DFT results

* 4H-CSi, P$_{Si}$–C$_{i}$ center, 4H polytype, charge +1, spin 1, on the hexagonal site of Si, about Cs symmetry, nucleus: C with 1 C at 1.36 Å and 2 Si at 1.79 Å, part of the defect and with the most spin: DD-PBE0 on HSE06 geometries ¹³C isotropic hyperfine parameter a$_{iso}$ 17.2 MHz, ¹³C anisotropic hyperfine parameter b (A∥ = a + 2b) 26.9 MHz, N↑ − N↓ in the atom's Voronoi cell 0.684 electrons
* diamond (C), C$_{i}$–C$_{i}$ center, charge -1, spin 1/2, about C1 symmetry, nucleus: C with 3 C at 1.28 to 1.41 Å, part of the defect, 2.36 Å from the atom with the most spin: HSE ¹³C isotropic hyperfine parameter a$_{iso}$ 2.48 MHz, ¹³C anisotropic hyperfine parameter b (A∥ = a + 2b) 0.65 MHz, N↑ − N↓ in the atom's Voronoi cell 0.000 electrons, p-projected spin magnetization within the atom's PAW sphere -0.003 electrons
* α-quartz SiO2 (space group P3221), C on Si's site next to C on Si's site, charge +1, spin 1/2, about C1 symmetry, nucleus: C with 3 O at 1.20 to 1.34 Å, part of the defect, 2.62 Å from the atom with the most spin: HSE ¹³C isotropic hyperfine parameter a$_{iso}$ -0.13 MHz, ¹³C anisotropic hyperfine parameter b (A∥ = a + 2b) 0.92 MHz, N↑ − N↓ in the atom's Voronoi cell -0.001 electrons